DFT results

Formula; Symmetry; System; Functional; Surface energy [J m⁻²]
Zr2Nb2C3; #166; (11-20) slab, 8.0 Å slab; DFT-PBEsol; 2.97